Calculated properties

Calculations on the Lu + Ta system (two neutral atoms in free space) (lowest state found, V(r)/(Z_1Z_2e²/4πε_0r)) with scalar-relativistic r2SCAN (remark: not checked against measurements; lacks spin-orbit coupling, which matters here) yield a V(r)/[Z₁Z₂e²/(4πε₀r)] at a separation of 1.8 Å of 8.59e-05, a V(r)/[Z₁Z₂e²/(4πε₀r)] at a separation of 2 Å of -1.39e-06 and a V(r)/[Z₁Z₂e²/(4πε₀r)] at a separation of 2.2 Å of -3.91e-05.
Calculations on the reaction Ir(hfac)(CO)2* → Ir(hfac)(CO)* + CO* on Ir(111) precovered with 6.2 CH3 per nm² (1.61 nm² cell, hfac: hexafluoroacetylacetonate) with harmonic transition-state theory on RPBE//rev-vdW-DF2 (remark: may be too fast, as any rise to the separated fragments isn't counted; the reactant is unbound in this method, so this means little) yield a base-10 logarithm of the forward reaction rate constant in s⁻¹ at 200 °C of 10.1, a base-10 logarithm of the forward reaction rate constant in s⁻¹ at 300 °C of 10.6 and a base-10 logarithm of the forward reaction rate constant in s⁻¹ at 400 °C of 11.0.
Calculations on a Cl atom (bonded to Mo, and to Hf of the surface; accepting an H bond from O) of intact adsorbed MoO2Cl2 on (001)-oriented monoclinic HfO$_{2}$ after surface hydroxylation (7.6 × 10¹⁴ OH/cm² in bridging sites) (coverage 0.95 × 10¹⁴ cm⁻²) with r2SCAN on r2SCAN+rVV10 geometries yield a ground-state q$_{Bader}$(Cl) of -0.66 e, a net Bader charge of the core-ionized chlorine atom, core-hole charge included of 0.03 e and an adsorbate Bader electron gain in the core-hole state (overstates charge transfer) of 0.19.
With ωB97M-V/C-PCM//B3LYP-D4, we obtain for OH⁻-induced Si–Si cleavage of Si(SiH$_{3}$)F$_{2}$-SiH$_{3}$ in water (cluster model for Si) (1 explicit waters beyond the reactants, c(etchant) = 1 mol/L, associative) (remark: this method missed its lab check; the change with temperature is unreliable; with so few waters the barrier may be far off) a log10 of the reaction rate per bond in 1/s from the Eyring equation at 80 °C with 1 M etchant of 7.1.
With HISS + transition-state theory with a kT/h prefactor, we obtain for a normal Si–Si bond in the vicinity of the Si(001)-SiO$_{2}$ interface (model no. 2) (1.9 Å into the Si from interface 1, total charge 0, reaction: Si-Si + NH3 → Si-NH2 + H-Si) (remark: one path at one site in one model; an end point may not be fully relaxed; more than one step, with one saddle converged; not checked against measurements) a log10 k$_{r}$ (s⁻¹, ZPE-corrected, T = 125 °C) of -13.9 and a log10 k$_{r}$ (s⁻¹, ZPE-corrected, T = 400 °C) of -2.7.
Calculations on *WF$_{6}$ + *Al → *WF$_{5}$ + *AlF on W(110) with r2SCAN+rVV10//rev-vdW-DF2 (remark: the same calculation in rev-vdW-DF2 missed its lab check; an adsorbed state has a lower form, perhaps behind a barrier; the saddle is only one stage's, and another may be higher; DFT didn't follow the whole path) yield a reaction barrier referenced to the separately adsorbed reactants of 0.40 eV.
Calculations on a Zn atom (bonded to 4 O; 3.33 Å from the defect) at an O vacancy holding two H (charge 0; as two H on metals; the missing O was bonded to 1 Ga and 3 Zn; nearest metals Ga at 1.6 Å, Zn at 2.1 Å, Zn at 2.2 Å, Zn at 2.7 Å and Zn at 3.4 Å) in In-Ga-Zn oxide (amorphous, 1:3:6 metal atomic ratio) with DFT (r2SCAN) (remark: not checked against measurements; a learned potential made the glass; with the core hole its sign may differ) yield a Zn 1s binding energy shift in the initial-state approximation, relative to the Zn mean in the pristine film of -0.30 eV and an initial-state Zn 1s core-level binding energy shift relative to the same atom in the defect-free structure of -0.07 eV.
Calculations on the reaction Ti(CH3CH(CH3)O)4* → Ti(CH3CH(CH3)O)3* + CH3CH(CH3)O* on Si-terminated C54-TiSi2(111) with optB88-vdW//rev-vdW-DF2 (remark: this method puts whole depositions too far uphill) yield a reaction energy with each species adsorbed separately of 0.05 eV.
With r2SCAN+rVV10, we obtain for rock salt-type Al$_{0.67}$Sc$_{0.33}$N:Ca,Hf (4.17% Ca, 4.17% Hf, relative to all cations) (zero external stress, random alloy modelled by one Al$_{28}$Sc$_{16}$Hf$_{2}$Ca$_{2}$N$_{48}$ SQS) (remark: this method missed its lab check) a relative energy (wurtzite phase = 0) of 86.4 meV per formula unit.
With rev-vdW-DF2 on r2SCAN+rVV10 geometries, we obtain for one N2 molecule in a-SiO_x with x = 1.75 (simulation cell: Si$_{40}$O$_{70}$) (at one cell's bottleneck, in a ring of 8 Si and 8 O atoms, centred 2.34 Å from the nearest atom of the undisturbed glass, closest contact N to O 2.64 Å) (remark: not checked against measurements; the glass is a bond-switching model) an E$_{a}$ for permeation (highest transition state on the easiest route through the glass vs. the free gas) of 0.43 eV and a migration barrier from the lowest-energy site to the highest saddle point on the most favorable path through the glass of 0.73 eV.
Calculations on the reaction Hf(NH2)(Cp)* + H* → Hf(NH2)* + CpH* on Hf/N-terminated HfN(100) with harmonic transition-state theory on rev-vdW-DF2 (remark: this method missed its lab check on barriers; close to its periodic image, so may depend on the cell's size; a lower minimum lies just before the saddle; only an estimate, as no saddle converged) yield a log10 of the forward rate constant in s⁻¹ at 200 °C, per site at unit coverages of -10.4, a log10 of the forward rate constant in s⁻¹ at 300 °C, per site at unit coverages of -6.4 and a log10 of the forward rate constant in s⁻¹ at 400 °C, per site at unit coverages of -3.6.
Calculations on a Zn atom (bonded to 3 O; 3.65 Å from the defect) at an O vacancy holding one H (charge -1; as H on metal; the missing O was bonded to 2 In and 2 Zn; nearest metals Zn at 1.8 Å, Zn at 1.9 Å, In at 2.1 Å, In at 2.6 Å and Zn at 3.7 Å) in amorphous In-Ga-Zn oxide (In:Ga:Zn = 3:1:1) with HSE06 on r2SCAN geometries (remark: such values missed their lab check; a learned potential made the glass; it may ionize in a larger cell; metals trap two of the electrons, and in HSE06 such forms are almost never as stable as charge +1) yield a C_Q (e²qQ/h) of ⁶⁷Zn of 17.4 MHz.
With rev-vdW-DF2, we obtain for Mg_S in free-standing monolayer 2H-WS$_{2}$ (remark: not checked against measurements) a formation energy when neutral, from hcp Mg and α-S of 3.41 eV.
With r2SCAN on r2SCAN+rVV10 geometries, we obtain for a surface Ta atom (bonded to 10 Ta, and to F and W of the adsorbate; level with the adsorbate-free surface's top heavy atom) beside reacted WF6 (split into F4W (on Ta) and 2 × F (on Ta)) on pristine Ta(110) (coverage 0.81 × 10¹⁴ cm⁻²) (remark: other products may be lower) a ground-state q$_{Bader}$(Ta) of 0.42 e and a net Bader charge of the core-ionized tantalum atom, core-hole charge included of -0.32 e.
With r2SCAN+rVV10, we obtain for a 6-atom Mg cluster on bare β-Si$_{3}$N$_{4}$(0001) (lowest-energy 2D structure, lying flat) (remark: the surface is metastable, as it has a lower form; the flat form isn't level) a d$_{min}$(Mg-Mg) in the cluster of 2.95 Å, a closest contact with a surface N atom of 2.04 Å, a Bader net charge on the supported cluster (positive = electron-deficient) of 8.98 e, a cluster-projected net spin moment, Hirshfeld scheme of 0.7 μB and an energy to detach the cluster from the support with its shape held frozen (positive if bound) of 18.12 eV.
Calculations on the aqueous cleavage of the Si-C bond of SiH-CH2 at a corner of the cage Si4(CH2)6, whose other corners bear H (a cluster model of SiC) by acid hydrolysis with H3O⁺ (3 extra explicit H2O, [etchant] = 1 M, dissociative mechanism) with ωB97M-V/SMD//B3LYP-D4 (remark: this method missed its lab check; probably too high, as the hydronium must stay beside the bond) yield an electronic energy of the reactant complex relative to the isolated reactants of -24.7 kJ/mol, an electronic energy of the first transition state relative to the separated reactants (3 H transfers) of 112.3 kJ/mol, an electronic energy of the first intermediate relative to the separated reactants (with the bond whole) of 105.3 kJ/mol, a ΔE(TS2, Si–C cleavage) relative to separated reactants of 106.1 kJ/mol, an electronic energy of the second intermediate relative to the separated reactants (with the bond broken and nothing in its place) of 113.9 kJ/mol and an electronic energy ΔE of the product complex referenced to the free reactants of -89.8 kJ/mol.
Calculations on a $\mathrm{Gd_{Cd}}$ center in Cd1 Mg3 Te4 in P$\bar{4}$3m (atomically ordered alloy, growth limit most favourable to defect formation, gadolinium and cadmium chemical potentials of -2.64 and 0 eV, respectively, measured from the elements) with r2SCAN+rVV10 with HSE06 band edges (remark: the guest's 4f shell is frozen; not checked against measurements) yield a charge-state +1 formation energy (E$_{F}$ at the VB maximum) of -0.36 eV, a charge-state -1 formation energy (E$_{F}$ at the VB maximum) of 5.33 eV and a defect formation energy at mid-gap of 1.01 eV.
With transition-state theory on HSE06-D3(BJ)//r2SCAN+rVV10 with a CCSD(T) cluster correction, we obtain for the etch step (*O)2Si(OH)2 + H2O(g) → (*O)Si(OH)3 + *OH (H2O breaking the Si-O back bond, with a neighbouring group of the surface as the proton's relay; once the site has reacted with 1 H2O) on hydroxylated α-quartz SiO$_{2}$(10$\bar{1}$0) with 7.6 vicinal silanols nm⁻² (simulation cell of 1.31 nm²) (remark: r2SCAN+rVV10 missed its lab check on barriers; a higher saddle may lie on the way) a log10(r/s⁻¹) for barrier crossing per vacant site from the gas at 1 Torr and 25 °C of -19.8, a log10(r/s⁻¹) for barrier crossing per vacant site from the gas at 1 Torr and 250 °C of -10.9, a log10(r/s⁻¹) for barrier crossing per vacant site from the gas at 1 Torr and 600 °C of -6.2, a common logarithm of the rate coefficient in s⁻¹ for crossing the barrier from the adsorbed state at 25 °C of -18.0, a common logarithm of the rate coefficient in s⁻¹ for crossing the barrier from the adsorbed state at 250 °C of -5.4 and a common logarithm of the rate coefficient in s⁻¹ for crossing the barrier from the adsorbed state at 600 °C of 1.3.
Calculations on the Si(OSiH$_{3}$)(OH)$_{2}$-OH + 2 HF reaction (aqueous, Si-O cleavage, SiO$_{2}$ cluster model) (3 additional explicit water molecules, 1 M preassociated etchant, associative pathway) with ωB97M-V/SMD//B3LYP-D4 (remark: this method missed its lab check) yield a gas-phase electronic energy component of the Gibbs free energy of activation at 25 °C of -29.1 kJ/mol, a continuum solvation contribution to ΔG‡ at 25 °C of 11.8 kJ/mol, a ΔZPE term of the free-energy barrier ΔG‡ at 25 °C of 15.4 kJ/mol, a thermal enthalpy contribution to the Gibbs free energy of activation at 25 °C of -3.6 kJ/mol and an entropy correction (-TΔS) to the Gibbs activation energy at 25 °C of 62.6 kJ/mol.
Calculations on perovskite-structured LaLuO$_{3}$ (single-domain (111) film, -2% epitaxial strain, P21/c phase, pseudocubic setting a ≤ b ≤ c, T = 0 K, fixed strain) with DFT (PBEsol) (remark: not checked against measurements) yield a min. principal dielectric constant (static) of 25.3, an intermediate principal static dielectric constant of 28.3 and a largest principal component of the total (electronic + ionic) static dielectric tensor of 33.7.
Calculations on an O atom (neighbours Ga at 1.86 Å (which has 4 O), Ga at 1.95 Å (6 O), In at 2.09 Å (6 O); 2.39 Å from the defect) at interstitial H (charge -1; as H on metal; nearest metals Ga at 1.5 Å, In at 2.0 Å, In at 2.8 Å, Ga at 3.1 Å and In at 3.5 Å) in non-crystalline In-Ga oxide of metal composition In:Ga = 1:1 with LAK on r2SCAN geometries (remark: such values missed their lab check; a learned potential made the glass; usually not the lowest form at this charge) yield an oxygen-17 quadrupolar coupling C_Q of 5.21 MHz and an asymmetry η$_{Q}$ of the quadrupole coupling tensor of 0.22.
Calculations on non-defect Si-O bond near the interface of a-SiO$_{2}$ covered by a-Al$_{2}$O$_{3}$ (0.4 Å into the amorphous Al2O3 from interface 1, total charge 0, reaction: among the atoms of Si-O + a free H atom, a step that breaks Al-O, Al-O and Al-O and forms Al-O and O-H) with DFT (r2SCAN) (remark: one path at one site in one model; not checked against measurements) yield an E$_{IS}$ relative to neutral site + free H atom of -0.14 eV and a final-state energy relative to the neutral site and a free H atom of 1.08 eV.
With binary-encounter-Bethe (BEB) theory on G0W0 levels//ωB97X-D3(BJ), we obtain for gaseous MoMe(CO)2 (name: dicarbonyl(methyl)molybdenum) (remark: not checked against measurements) a total electron impact ionisation cross-section at 50 eV of 15.7 Å², a total electron impact ionisation cross-section at 70 eV of 16.6 Å², a total electron impact ionisation cross-section at 100 eV of 16.3 Å², a total electron impact ionisation cross-section at 200 eV of 13.1 Å², a total electron impact ionisation cross-section at 500 eV of 7.83 Å² and a total electron impact ionisation cross-section at 1000 eV of 4.78 Å².
With HISS, we obtain for a $\mathrm{Ge_{Zn}}$ center in zinc-blende ZnS (net magnetization 1 μB (q = +1), 0 μB (q = 0)) (remark: this method missed its lab check) a (+1/0) level relative to the valence band maximum of 1.98 eV and a donor ionization energy (+1/0) of 1.94 eV.